Computed values

gaseous YH(tBu)2 (name: bis(tert-butyl)hydridoyttrium) was studied in ωB97X-D3(BJ), where its Hirshfeld atomic charge of Y equals 0.61 e, its Hirshfeld atomic charge of the terminal H on the Y centre equals -0.28 e and its Hirshfeld charge on each tert-butyl ligand equals -0.17 e.